DFT results

At the r²SCAN+rVV10 level, rhombohedral RbLuS₂(101̄4)/trigonal tin disulfide (0001) shows a work of separation W_sep of 0.270 J/m², a shortest interatomic distance across the interface of 3.29 angstrom and an interface dipole of -0.502 eV.

According to r²SCAN+rVV10, rock-salt indium monotelluride (100)/cubic dysprosium dihydride (110), lattice match 4 has a work of separation W_sep of 1.38 J/m², a shortest interatomic distance across the interface of 2.95 angstrom and a contact potential across the interface of 2.68 eV.

At the r²SCAN+rVV10 level, tetragonal molybdenum dioxide (101)/half-Heusler HoNiSb(110) (remark: this method failed a lab check: work of separation) shows a work of separation W_sep of 1.91 J/m².

According to r²SCAN+rVV10 with HSE06 band edges, P21/m TaS3(10-1) on P63mc ZnO(10-10) (remark: this method failed a lab check: a barrier's change between two metals on one substrate) has a Schottky barrier to the conduction band of 0.707 eV and a Schottky barrier to the valence band of 1.81 eV.